Ge$_{3}$Si (space group #160) by DFT (PBEsol) -> atomic volume 22 A^3/atom
La3Zn2Al (space group P4/mmm) by SG4 -> atomic volume 26 A^3/atom
AlTlLi$_{2}$Se$_{2}$S$_{2}$ (space group #5) by HSE06 hybrid DFT -> ρ$_{calc}$ 4.202 g/cm3, average nearest-neighbor distance 2.374 Å, lattice parameter a 12.97 Å, lattice parameter b 5.614 Å, c-axis lattice parameter 5.602 Å, lattice parameter β (conventional cell) 115.1 deg
Nb$_{2}$TiBaO$_{8}$ (space group #164), -1.5% uniaxial strain along [11-20] by HSE06 hybrid DFT -> calculated direct gap E$_{g}$,dir 4.526 eV
Pt$_{6}$WV (space group #187) by HSE06 hybrid DFT (remark: without LO-TO splitting) -> maximum zone-center phonon frequency (no LO-TO splitting) 209 cm^-1
Ti$_{3}$S$_{3}$Se$_{2}$Te (space group #146), at 1 GPa by HSE06+D3(BJ) -> atomic volume 19 A^3/atom
BeMgSi$_{2}$As$_{4}$ (space group #82) by r2SCAN meta-GGA (remark: without LO-TO splitting) -> maximum zone-center phonon frequency (no LO-TO splitting) 477 cm^-1
Al$_{4}$Au$_{4}$ZrHf$_{3}$ (space group #44) by MACE-MPA-0 (machine-learned potential) -> arithmetic mean of the Voigt and Reuss shear moduli 59.29 GPa, E$_{VRH}$ 154.8 GPa, highest Γ-point phonon frequency of the simulation cell 336.8 cm^-1, E$_{mix}$ (ref. ZrAuAl and HfAuAl, both P-6m2) -1.839 meV atom⁻¹, VRH Poisson's ratio 0.305, speed of sound (longitudinal, polycrystalline) 4.290 km/s
Cu$_{3}$Zr (space group #194) by optB86b-vdW -> atomic volume 15 A^3/atom
ZrHf$_{3}$O$_{8}$ (space group #115), -1.5% biaxial strain in the (100) plane by TM -> strain energy E$_{s}$ 5.285 meV atom⁻¹, average in-plane stress (σ$_{xx}$ + σ$_{yy}$)/2 (tensile > 0) -4.934 GPa
Sn$_{4}$Co$_{2}$Pd (space group #166) by DFT (PBEsol) -> enthalpy of formation -0.2 eV per atom
AlTiSe (space group #129) by r2SCAN meta-GGA -> calculated bandgap energy 0.0 eV
GeSi$_{2}$ (space group #164), at 0.5 GPa by vdW-DF3-opt2 -> calculated bandgap energy 0.5 eV
Föppl-structure LiO, +2% biaxial strain in the (11-20) plane, other dimensions held by PET-OMat-S+D3(BJ) (machine-learned potential) -> strain energy E$_{s}$ 3.899 meV atom⁻¹, average in-plane stress (σ$_{xx}$ + σ$_{yy}$)/2 (tensile > 0) 3.766 GPa
Lu$_{2}$AsTe (space group #166) by r2SCAN meta-GGA -> frequency of the lowest Γ-point optical mode (negative values denote imaginary frequencies) 96.69 cm^-1
Cr2ZnB (space group P63/mmc) by HSE06 hybrid DFT -> calculated bandgap energy 0.0 eV